Pb₂CdF₆ (space group #164) by HSE06 hybrid DFT -> volume 16.2 Å³ per atom
Cs₇SbTe (space group #216) by r²SCAN+rVV10 -> volume 95.7 Å³ per atom
MnGeTe₃ (space group #148) by DFT (PBE) -> volume 29.2 Å³ per atom
Ac3SbTe3 (space group R3c) by r²SCAN+rVV10 -> volume 35.4 Å³ per atom